Computed values

Crystal, Space group, Theory, Result
NiTiB, Cmcm, r2SCAN, ε_2^inter(0.5 eV) 37; ε_2^inter(0.75 eV) 25; ε_2^inter(1 eV) 19; ε_2^inter(1.25 eV) 23; ε_2^inter(1.5 eV) 23; ε_2^inter(2 eV) 23
LaIrCuZn, R3m, r2SCAN, ε_2^inter(3 eV) 12; ε_2^inter(5 eV) 5.5
Ga5ScCa4, P4/mmm, r2SCAN, ε_2^inter(0.5 eV) 64; ε_2^inter(0.75 eV) 39; ε_2^inter(1 eV) 20; ε_2^inter(1.25 eV) 19; ε_2^inter(1.5 eV) 20; ε_2^inter(2 eV) 16
La4As3, I-43d, r²SCAN+rVV10, ε_2^inter(3 eV) 9.5; ε_2^inter(5 eV) 9.5